DFT results

Compound	Case	Theory	Remark	Result
chlorine-passivated Si(100)-2×1 surface with one chlorine atom on each dimer atom	etch step (*Si)2(*SiCl)SiCl + ClF(g) → (*Si)2SiClF + *SiCl2 (ClF breaking the Si-Si dimer bond), 1.18 nm² surface cell	r²SCAN+rVV10	so low a frequency is only rough	lower limit of the transition-state imaginary vibrational frequency 70 cm^-1
hydroxylated w-ZnO(0001) with 5.6 bridging OH nm⁻²	reaction O-H* + SiCl4 → O-SiCl3* + HCl (first ligand exchange), 1.08 nm² supercell	r²SCAN+rVV10	the polar slab has an unscreened field; the saddle covers only part of the step; so low a frequency is only rough	lower limit of the transition-state imaginary vibrational frequency 143 cm^-1
bare HfO₂(1̄11) in the monoclinic phase	reaction AlMe2Cl → AlMeCl* + Me* (dissociative adsorption), 1.31 nm² supercell	r²SCAN+rVV10	other bonds change too; so low a frequency is only rough	lower limit of the transition-state imaginary vibrational frequency 128 cm^-1
amorphous SiO₂ surface bearing 1.4 free OH groups per square nanometer	etch step (*O)3Si(OH) + H2O(g) + H2O(g) → (*O)2Si(OH)2 + *OH + H2O(g) (H2O breaking the Si-O back bond, with a second H2O as the proton's relay), Si site with initial Si-O bond lengths of 1.62, 1.63, 1.65 and 1.66 Å, cleavage of the 1.66 Å bond, 1.45 nm² surface cell	r²SCAN+rVV10	one patch of a glass that a learned potential made; one site of one small amorphous model; the surface is metastable, as it has a lower form; so low a frequency is only rough	lower limit of the transition-state imaginary vibrational frequency 189 cm^-1
clean AlN(10-10)	reaction AlCl3(g) → AlCl2* + Cl* (dissociative adsorption; AlCl2 goes to the N atom and Cl to the Al atom) at two top atoms that face each other across a trough (bare Al and bare N), 1.23 nm² cell	r²SCAN+rVV10	so low a frequency is only rough	lower limit of the transition-state imaginary vibrational frequency 58 cm^-1
β-Ga₂O₃(010) covered by 5.8 terminal OH and 5.8 bridging OH groups per nm²	etch step *Ga + *OH + HF(g) + HF(g) → *Ga-F + HF(g) + H2O(g) (HF turning OH into H2O, with a second HF as the proton's relay), 1.37 nm² surface cell	r²SCAN+rVV10	the saddle covers only a later part of the step; so low a frequency is only rough	lower limit of the transition-state imaginary vibrational frequency 37 cm^-1
α-Al₂O₃(0001) bearing 15.3 bridging OH per nm² (hydroxylated)	reaction O-H* + (O)2SiH(NMe2)* → (O)3SiH* + HNMe2 (later ligand exchange; following O-H* + SiH(NMe2)3 → O-SiH(NMe2)2* + HNMe2 and then O-H* + O-SiH(NMe2)2* → (O)2SiH(NMe2)* + HNMe2; the grafted Si is bonded to two O of the surface), 1.37 nm² supercell	r²SCAN+rVV10	so low a frequency is only rough	lower limit of the transition-state imaginary vibrational frequency 198 cm^-1
Si₀.₅Ge₀.₅(100)-(2×1), with one H on each dimer atom	etch step (*Ge)SiF3 + HF(g) + H2O(g) → *GeH + H2O(g) + SiF4(g) (HF breaking the last Si-Ge back bond, with H2O as the proton's relay; once the site has reacted with 2 HF), Si site with initial d(Si–F) = 1.58, 1.59, 1.59 Å and d(Si–Ge) = 2.37 Å, 1.22 nm² supercell	r²SCAN+rVV10	one random arrangement of the alloy	lower limit of the imaginary vibrational frequency at the transition state 53 cm^-1
Ge(001)-2x1:H	reaction GeH4(g) + H* → GeH3* + H2(g) (exchange with a surface group; the molecule's Ge atom gives one of its own H atoms to the leaving group, and takes the surface's) at a surface Sn atom next to Ge, 2.56 nm² surface cell	r²SCAN+rVV10	-	lower limit of the transition-state imaginary frequency 1145 cm^-1